Simulation summary

With r²SCANh, we obtain for zinc-blende AlAs (space group F-43m, No. 216) a net spin moment of 0.00 μB/atom.